First-principles data

DFT-PBEsol run on BaSrAg2Sb2 (P-3m1), neutral Ag vacancy, 24-atom cell finished: calculated energy gap between occupied and unoccupied states = 0.000 eV
PET-OMat-S (machine-learned potential) run on Au4Ag5 (I4/mmm) (remark: without LO-TO splitting) finished: highest Γ-point phonon frequency = 141 cm-1
DFT (LDA) run on YSc2In2N5 (R3m) (remark: doubtful: it includes the strain energy of another functional's geometry) finished: formation energy per atom = -1.3 eV per atom
PET-OMAD-S (machine-learned potential) run on Cu4Pt4Au (Imm2) finished: formation energy per atom = -0.1 eV per atom